DFT results

At the r2SCAN level, Nb3Cu [Pm-3n] shows a B0 of 176 GPa.
According to r²SCAN+rVV10, CuCo2Se3 [No. 164] has a ρ of 6.64 g/cc, an energy above the lowest-energy combination of other phases of 90 meV atom⁻¹, an atomization energy per atom of 3.94 eV atom⁻¹ and a density of states at the Fermi level of 0.45 per eV per atom.
At the r2SCAN level, Cs5KAsI3 [No. 11] shows a calculated smallest valence-to-conduction band separation at the same k-point of 0.14 eV.
According to r2SCAN, Li2Co2Rh2Ga5 [No. 59] has an E_f of -0.45 eV atom⁻¹.
At the r2SCAN level, MgZnMo2N4 [No. 160] shows a ρ of 6.87 g/cc, an energy above the lowest-energy combination of other phases of 95 meV atom⁻¹ and an atomization energy per atom of 4.86 eV atom⁻¹.
At the r²SCAN+rVV10 level, Hg2Cd3Se5 [No. 36] shows an atomic volume of 28.6 Å³ per atom.
According to r²SCAN+rVV10, Mg5Be7As8 [No. 6] has an E_f of -0.46 eV atom⁻¹.
At the r²SCAN+rVV10 level, Nb3InBi [I4/mmm] shows an E_f of -0.04 eV atom⁻¹.
According to r²SCAN+rVV10, CsGaPo2 [No. 15] has an E_f of -0.69 eV atom⁻¹.
At the r2SCAN level, SrCaAgF5 [Cmcm] shows a ρ of 4.68 g/cc and an atomization energy per atom of 4.82 eV atom⁻¹.
At the r2SCAN level, a (031)-oriented VPd2 surface [No. 71] shows a surface energy of 1.83 J/m2.
According to PBEsol, CrTi2N3 [Immm] has a modulus of rigidity of 180 GPa and an elastic modulus (E) of 448 GPa.
At the HSE06 level, chalcopyrite MgSiN2 shows an atomic volume of 10.5 Å³ per atom.
At the r2SCAN level, a (10-11)-oriented NaFe4N4 surface [No. 164] shows a surface energy of 1.46 J/m2.
According to r²SCAN+rVV10, Na17Nd11Bi8O36 [No. 8] has an atomic volume of 15.4 Å³ per atom.
According to r2SCAN, Ca4YAl5O10 [P21/c] (no spin) has a calculated band-gap energy of 0.00 eV.
At the HSEsol level, PtSO4 [P42/m] shows an E_f of -1.06 eV atom⁻¹.
At the r2SCAN level, Cs2Pt4Zn3 [No. 72] shows a magnetization M of 0.00 Bohr magnetons per atom.
At the r2SCAN level, YCr [No. 57] shows a largest atom-resolved magnetic moment of 3.28 Bohr magnetons, a saturation magnetic polarisation Js of 0.03 T and an absolute value of the spin polarization at EF of 4 %.
According to r2SCAN, Sr2RhO5 [Pna21] has an E_f of -1.94 eV atom⁻¹.
At the r2SCAN level, Cs3ReF8 [No. 139] shows an E_f of -2.71 eV atom⁻¹.
At the r2SCAN level, Th2Se3 [No. 62] shows a ρ of 8.79 g/cc, an energy above the lowest-energy combination of other phases of -12 meV atom⁻¹, an atomization energy per atom of 5.85 eV atom⁻¹ and a density of states at the Fermi level of 0.47 per eV per atom.
According to the RPA on formation and cohesion (on r²SCAN's orbitals), NiRh3Al4 [No. 139] has a RPA-calculated E_form of -0.94 eV atom⁻¹ and a cohesive energy E_coh from ACFDT-RPA of 5.21 eV atom⁻¹.
At the r2SCAN level, Hf3Fe3GaGe2 [P-62m] shows a largest atom-resolved magnetic moment of 2.34 Bohr magnetons, a saturation magnetic polarisation Js of 0.00 T, an absolute value of the spin polarization at EF of 0.00 % and a magnetic energy difference ΔE = E_other − EFM (lowest-energy other order) of -62 meV per magnetic atom.
According to r2SCAN, NbMn4Si2 [No. 136] has an E_f of -0.28 eV atom⁻¹.
According to r²SCAN+rVV10, LiTlBr4 [I-4] has a modulus of rigidity of 5 GPa and an elastic modulus (E) of 14 GPa.
At the r2SCAN level, K4CdAsP [I4mm] shows a magnetization M of 0.00 Bohr magnetons per atom.
According to r2SCAN, BaV2Sb2 [Pmm2] has an E_f of -0.59 eV atom⁻¹.
At the r2SCAN level, Li12Zn7CrSi4O24 [No. 6] shows an atomic volume of 10.4 Å³ per atom.
At the r²SCAN+rVV10 level, ZrAg4As3 [No. 14] shows a magnetization M of 0.00 Bohr magnetons per atom.
According to r2SCAN, ThMo2N5 [No. 59] has an atomic volume of 14.0 Å³ per atom.
According to r2SCAN, HfTaN3 [No. 191] has an E_f of -1.36 eV atom⁻¹.